r2SCAN-L run on RePd₆Au₂ [C2/m, No. 12] finished: R(589 nm) = 68.65 %, 589 nm refractive index = 2.861, Im(ñ) at 589 nm = 4.648, 193 nm refractive index = 1.060, Im(ñ) at 193 nm = 1.657
MS2 run on Tl2SnSeTe [P21/m] finished: R(589 nm) = 51.15 %, 589 nm refractive index = 4.620, Im(ñ) at 589 nm = 2.499, 193 nm refractive index = 0.998, Im(ñ) at 193 nm = 1.870
GGA-PBEsol run on YFeGa [P4/nmm], +2% biaxial strain in the (110) plane, other dimensions held finished: R(589 nm) = 48.38 %, 589 nm refractive index = 2.627, Im(ñ) at 589 nm = 2.683, 193 nm refractive index = 1.577, Im(ñ) at 193 nm = 1.910
GGA-PBEsol run on AgCd₂GaO₄ [Ama2, No. 40] finished: R(589 nm) = 13.76 %, 589 nm refractive index = 2.012, Im(ñ) at 589 nm = 0.509, 193 nm refractive index = 1.905, Im(ñ) at 193 nm = 0.754
r2SCAN meta-GGA run on TaMnNi₅Rh [Pmmm, No. 47], +0.8% uniaxial strain along [010] finished: R(589 nm) = 62.80 %, 589 nm refractive index = 4.583, Im(ñ) at 589 nm = 4.256, 193 nm refractive index = 1.125, Im(ñ) at 193 nm = 2.202
HSE06+BSE run on Pb2Hf2ZrO8 [C2/m] finished: R(589 nm) = 15.97 %, 589 nm refractive index = 2.331
GGA-PBEsol run on In₃Ga₄AlAs₈ [Pm, No. 6] finished: R(589 nm) = 39.88 %, 589 nm refractive index = 4.298, Im(ñ) at 589 nm = 0.727, 193 nm refractive index = 1.045, Im(ñ) at 193 nm = 2.504
GGA-PBEsol run on Pt5Cu [Amm2] finished: R(589 nm) = 69.43 %, 589 nm refractive index = 2.214, Im(ñ) at 589 nm = 4.318, 193 nm refractive index = 1.544, Im(ñ) at 193 nm = 1.335
r2SCAN meta-GGA run on In₅BP₃Sb₃ [P3m1, No. 156] finished: R(589 nm) = 37.10 %, 589 nm refractive index = 3.838, Im(ñ) at 589 nm = 1.000, 193 nm refractive index = 1.059, Im(ñ) at 193 nm = 2.300
r2SCAN meta-GGA run on Zn₅STe₄ [R3̄m, No. 166] finished: R(589 nm) = 33.77 %, 589 nm refractive index = 3.631, Im(ñ) at 589 nm = 0.696, 193 nm refractive index = 1.276, Im(ñ) at 193 nm = 1.927
GGA-PBEsol run on BaYbCu₂Se₂F₂ [P4mm, No. 99] finished: R(589 nm) = 24.24 %, 589 nm refractive index = 2.920, Im(ñ) at 589 nm = 0.226, 193 nm refractive index = 2.586, Im(ñ) at 193 nm = 1.935
GGA-PBEsol run on Co₅AgAl₆ [Cmmm, No. 65] finished: R(589 nm) = 44.65 %, 589 nm refractive index = 2.365, Im(ñ) at 589 nm = 2.402, 193 nm refractive index = 1.905, Im(ñ) at 193 nm = 2.491
HSE06+BSE run on Fr₃KBrCl₃ [Amm2, No. 38] finished: R(589 nm) = 7.547 %, 589 nm refractive index = 1.758
r2SCAN meta-GGA run on AuAgPdSn [Ama2, No. 40], on the lattice of AuCuPdSn finished: R(589 nm) = 57.84 %, 589 nm refractive index = 1.933, Im(ñ) at 589 nm = 3.120, 193 nm refractive index = 1.502, Im(ñ) at 193 nm = 1.729
GGA-PBEsol run on SbTeSe3 [P21/m], at 1.5 GPa (remark: doubtful: the cell's symmetry or starting geometry may have kept it from a lower structure) finished: R(589 nm) = 52.15 %, 589 nm refractive index = 3.589, Im(ñ) at 589 nm = 2.990, 193 nm refractive index = 1.062, Im(ñ) at 193 nm = 1.709
MS-PBEl run on Nb₂RuPd₃Si₄ [P4̄m2, No. 115], at 15 GPa finished: R(589 nm) = 54.74 %, 589 nm refractive index = 3.927, Im(ñ) at 589 nm = 3.230, 193 nm refractive index = 1.933, Im(ñ) at 193 nm = 2.084
r2SCAN meta-GGA run on Hg₂ZnSeTe₂ [P3m1, No. 156] finished: R(589 nm) = 34.32 %, 589 nm refractive index = 3.497, 193 nm refractive index = 1.693, Im(ñ) at 193 nm = 2.119
GGA-PBEsol run on h-TiAl₂, +6.75% shear strain between [001] and [010] finished: R(589 nm) = 55.96 %, 589 nm refractive index = 3.123, Im(ñ) at 589 nm = 3.372, 193 nm refractive index = 1.192, Im(ñ) at 193 nm = 3.119
r2SCAN meta-GGA run on Pd3Au3In2 [Pmmm], -0.5% uniaxial strain along [001] finished: R(589 nm) = 60.24 %, 589 nm refractive index = 2.409, Im(ñ) at 589 nm = 3.551, 193 nm refractive index = 1.450, Im(ñ) at 193 nm = 1.754
r2SCAN meta-GGA run on NbRh2Zn [I4/mmm] finished: R(589 nm) = 54.41 %, 589 nm refractive index = 4.702, Im(ñ) at 589 nm = 2.957, 193 nm refractive index = 1.142, Im(ñ) at 193 nm = 2.453
v2-sregTM run on La5As4Bi [I4/mmm] finished: R(589 nm) = 33.83 %, 589 nm refractive index = 3.105, Im(ñ) at 589 nm = 1.385, 193 nm refractive index = 1.427, Im(ñ) at 193 nm = 2.100
HSE06+D3(BJ) run on P2S3 [Pnma] (remark: doubtful) finished: R(589 nm) = 38.08 %, 589 nm refractive index = 4.178, Im(ñ) at 589 nm = 0.425
vdW-DF2 run on InB4P3As2 [R3m] finished: R(589 nm) = 22.18 %, 589 nm refractive index = 2.368, Im(ñ) at 589 nm = 0.910, 193 nm refractive index = 2.249, Im(ñ) at 193 nm = 2.585
GGA-PBEsol run on BeHgCuS₃ [Imm2, No. 44] finished: R(589 nm) = 19.93 %, 589 nm refractive index = 2.546, Im(ñ) at 589 nm = 0.383, 193 nm refractive index = 2.763, Im(ñ) at 193 nm = 1.603